cubic GeIr$_{2}$Mg (Fm$\bar{3}$m) by DFT-r2SCAN => volume 14 Å³ per atom
rhombohedral In$_{3}$O$_{8}$Rb$_{3}$Sn (R$\bar{3}$m) by DFT-r2SCAN => field gradient Vzz (Rb) -13.4 ×10²¹ V/m², field gradient's asymmetry (Rb) 0.41, quadrupole coupling size (Rb) 43.2 MHz, highest NQR line (Rb) 22.2 MHz, field gradient Vzz (In) 8.65 ×10²¹ V/m², field gradient's asymmetry (In) 0.14